Calculated properties

- InAlSb2 (space group P3m1), -1% uniaxial strain along [11-20]: LDA CBM effective mass 0.06 m₀
- CsH2SbO4 (space group P21): PBE lattice constant a 5.163 Å, b 7.022 Å, length of lattice vector c 8.474 Å, density 3.584 g cm⁻³, avg. NN distance rNN 1.526 Å, conventional-cell β 104.8 degrees
- CoNiO2 (space group R-3m), -3.6% isotropic strain within the (0001) plane: PBE density of states within about 0.2 eV of the Fermi energy 0.507 states/eV per atom, mean Fermi velocity ⟨vF⟩ 1.663 10⁵ m/s, near-EF spin polarization -99.63 %, maximum local spin moment 2.336 μ_B, strain energy per atom 15.90 meV per atom, mean in-plane normal stress in the tension-positive convention -7.977 GPa
- Zr3Mn8Si (space group P3m1), -1.2% strain applied along the [0001] axis: PBEsol density of states within about 0.4 eV of the Fermi energy 1.221 states/eV per atom, near-EF spin polarization 1.43 %, maximum local spin moment 0.541 μ_B, strain energy per atom 1.341 meV per atom, applied uniaxial stress (σ > 0 for tension) -2.482 GPa
- ordered MoS0.5Se1.5 (space group P-3m1): PBE (remark: doubtful: it includes the strain energy of another functional's geometry) E_form -0.71 eV atom⁻¹
- LiCu2VO3 (space group Pnnm): PBE+U maximum local spin moment 1.760 μ_B
- Ni4Sn3Si (space group Pm), +1.5% biaxial strain in the (010) plane: WC density of states within about 0.2 eV of the Fermi energy 0.334 states/eV per atom
- Ga6AlAs6Sb (space group Cm), -0.8% isotropic strain within the (001) plane: PBEsol maximum first-shell bond length around gallium 2.615 Å, relative change in the (001) interplanar spacing 0.628 %
- PbHgZnTe3 (space group P3m1): PBE+D3 orientationally averaged effective hole mass (harmonic average) 0.236 m₀
- LaMnCo (space group Imma): PET-OMat-S (machine-learned potential) mean atomic volume 17.5 A^3/atom
- WVS2Se2, 2D sheet: revPBE density of states within about 0.2 eV of the Fermi energy 0.413 states/eV per atom, near-EF spin polarization 4.72 %, maximum local spin moment 0.380 μ_B
- PbSi2N4 (space group Imma): GLLB-SC orientationally averaged effective hole mass (harmonic average) 0.639 m₀
- B2 CoFe (space group Pm-3m), +1% strain applied along the [111] axis: WC calculated energy gap 0.00 eV [experiment: unstrained CoFe (phase not stated): band gap 0 eV (metallic, no gap)]
- wurtzite ZnS (space group P63mc), started as wurtzite: rSCAN (remark: doubtful: it includes the strain energy of another functional's geometry) energy per atom referenced to form 1 in space group P63mc 2.17 meV per atom
- PtNiGeSi (space group P2_1/m): r2SCAN E_form -0.48 eV atom⁻¹
- VAsO5 (space group P-1), +1% isotropic strain within the (001) plane: r²SCANh calculated minimum direct energy gap 2.451 eV
- HfTa3O8 (space group R-3): PBEsol density of states within about 0.4 eV of the Fermi energy 0.649 states/eV per atom
- ottemannite Sn2S3: rev-vdW-DF2 maximum first-shell bond length around sulfur 2.795 Å
- ordered Na0.5Li0.5Te (space group P6_3/mmc), +1.5% isotropic strain within the (0001) plane: PBEsol mean atomic volume 28.1 A^3/atom
- MgSn5O6 (space group P4mm), +1.5% isotropic strain within the (001) plane: rev-vdW-DF2 strain energy per atom 3.806 meV per atom, mean in-plane normal stress in the tension-positive convention 2.357 GPa
- ScGaIn2O6 (space group R3), applied [11-20]–[0001] shear of +3.6%: PET-OMat-S+D3(BJ) (machine-learned potential) strain energy per atom 3.226 meV per atom, shear stress 2.341 GPa
- Ge3C (space group P-4m2): GFN1-xTB (tight binding) (remark: without LO-TO splitting) highest phonon wavenumber at q = 0 (without LO–TO splitting) 490 cm^-1
- SnGeBi4Te8 (space group C2/m): PBE E_form -0.04 eV atom⁻¹
- ordered Mg0.2Zn0.8O (space group R3m): PBEsol orientationally averaged effective hole mass (harmonic average) 0.584 m₀